Simulation summary

Q: What does transition-state theory on HSE06-D3(BJ)//r2SCAN+rVV10 give for the reaction Ru(CO)3(tmm·H)* + H2 → Ru(CO)2(tmm·H)(H2)* + CO on amorphous MoO3 with 4.1 OH per nm² (a model of molybdenum's native oxide), carrying the product of O-H* + Ru(tmm)(CO)3 → O-Ru(CO)3(tmm·H)* (1.46 nm² cell, gas at 10 Pa) (remark: not checked against measurements; one patch of a glass that a learned potential made; with estimated vibrations)?
A: The E$_{a}$ for desorption of the gaseous product (Arrhenius, 250 °C) is 0.27 eV and the base-10 logarithm of the product desorption rate constant in s⁻¹ at 250 °C is 11.1.

Q: What does transition-state theory on r2SCAN+rVV10 give for the reaction C4H7O2* + H2 → nPrCOOH + H* at a full inhibitor layer of butanoic acid (bound by nPrCOOH + OH* → C4H7O2* + H2O; 3.4 per nm²) on amorphous SiO2 with 4.1 OH per nm² (1.45 nm² cell, gas at 10 Pa) (remark: this method missed its lab check on layers' densities and losses; one patch of a glass that a learned potential made; the slab has a lower form)?
A: The E$_{a}$ for desorption of the gaseous product (Arrhenius, 250 °C) is 0.75 eV, the base-10 logarithm of the Arrhenius A factor for release of the gaseous product from the surface, in s⁻¹, at 250 °C is 17.6 and the base-10 logarithm of the product desorption rate constant in s⁻¹ at 250 °C is 10.3.

Q: What does transition-state theory on rev-vdW-DF2//r2SCAN+rVV10 give for the reaction O-H* + Hf(NMe2)4 → O-Hf(NMe2)3* + HNMe2 (Hf(NMe2)4 = tetrakis(dimethylamido)hafnium) at a full inhibitor layer of butylphosphonic acid (bound by BuPO3H2 → PC4H10O3* + H*; 2.8 per nm²), less one molecule per cell, on wurtzite CoO(0001) with 5.7 bridging OH per nm² (a model of cobalt's native oxide) (1.40 nm² cell, gas at 10 Pa) (remark: not checked against measurements; a product has no bond to the surface, and might desorb; this method nearly closes the oxide's gap; with estimated vibrations)?
A: The E$_{a}$ for desorption of the gaseous product (Arrhenius, 250 °C) is 0.42 eV and the base-10 logarithm of the product desorption rate constant in s⁻¹ at 250 °C is 12.8.

Q: What does transition-state theory on optB88-vdW//r2SCAN+rVV10 give for the reaction C4H10O3P* + H2O → BuPO3H2 + OH* at a full inhibitor layer of butylphosphonic acid (bound by BuPO3H2 → PC4H10O3* + ½ H2; 4.8 per nm²) on clean Pt(111) (1.67 nm² cell, gas at 10 Pa) (remark: r2SCAN+rVV10 missed its lab check on layers' densities and losses; other bonds change too)?
A: The E$_{a}$ for desorption of the gaseous product (Arrhenius, 250 °C) is 1.90 eV and the base-10 logarithm of the product desorption rate constant in s⁻¹ at 250 °C is 2.4.

Task: estimate the transition-state theory on ωB97M-V//r2SCAN+rVV10 result for the reaction Ru(EtCp)* + H2 → RuH* + EtCpH on a-Ta$_{2}$O$_{5}$ (4.7 OH/nm²) bearing O-Ru(EtCp)* formed by O-H* + Ru(EtCp)(NC4H4) → O-Ru(EtCp)* + C4H4NH (1.27 nm² cell, gas at 10 Pa) (remark: not checked against measurements; one patch of a glass that a learned potential made; the slab has a lower form).
Answer: E$_{a}$ for desorption of the gaseous product (Arrhenius, 250 °C) 1.79 eV and base-10 logarithm of the product desorption rate constant in s⁻¹ at 250 °C 1.6

Q: What does transition-state theory on optB88-vdW//r2SCAN+rVV10 give for the reaction OH* + BuSH → SBu* + H2O (BuSH = butanethiol) on amorphous HfO$_{2}$ surface with an OH density of 6.7 nm⁻² (1.19 nm² cell, gas at 10 Pa) (remark: not checked against measurements; one patch of a glass that a learned potential made)?
A: The E$_{a}$ for desorption of the gaseous product (Arrhenius, 250 °C) is 0.82 eV and the base-10 logarithm of the product desorption rate constant in s⁻¹ at 250 °C is 8.6.

Task: estimate the transition-state theory on rev-vdW-DF2//r2SCAN+rVV10 result for the reaction O-H* + SiMe2(C2H4CF3)(NMe2) → O-SiMe2(C2H4CF3)* + HNMe2 (SiMe2(C2H4CF3)(NMe2) = (dimethylamino)dimethyl(3,3,3-trifluoropropyl)silane) on amorphous Al$_{2}$O$_{3}$ surface with an OH density of 7.2 nm⁻² (1.11 nm² cell, gas at 10 Pa) (remark: not checked against measurements; one patch of a glass that a learned potential made; the slab has a lower form).
Answer: E$_{a}$ for desorption of the gaseous product (Arrhenius, 250 °C) 0.68 eV and base-10 logarithm of the product desorption rate constant in s⁻¹ at 250 °C 10.5

Q: What does transition-state theory on optB88-vdW//r2SCAN+rVV10 give for the reaction Ru(PhEt)(Et-chd) → Ru(PhEt)* + Et-chd (Ru(PhEt)(Et-chd) = (1-ethyl-1,4-cyclohexadiene)(ethylbenzene)ruthenium) on Cl-terminated Si(100)-(2×1), one Cl per surface dimer atom (1.18 nm² cell, gas at 10 Pa) (remark: not checked against measurements)?
A: The E$_{a}$ for desorption of the gaseous product (Arrhenius, 250 °C) is 0.60 eV and the base-10 logarithm of the product desorption rate constant in s⁻¹ at 250 °C is 10.7.